First-principles data

F at the bcc Mo Σ17 (530)[001] symmetric tilt grain boundary (Mo substitutional site, 0.6 Å off the boundary plane, 1 solute/0.87 nm²) was studied in DFT (r2SCAN) (remark: this method missed its lab check), where its energy of the segregated solute minus that of the solute on a substitutional site in bulk Mo equals -2.35 eV.